DFT results

Crystal; System; Theory; Remark; Zr 3d XPS chemical shift relative to the defect-free host [eV]
m-zirconia; nitrogen in an interstitial position, charge +3, atom: Zr with 7 O at 2.00 to 2.34 Å and 1 N at 2.70 Å, 2.7 Å from the defect; PBEsol ΔSCF on r2SCAN geometries; such values missed their lab check, which had only other elements; 0.80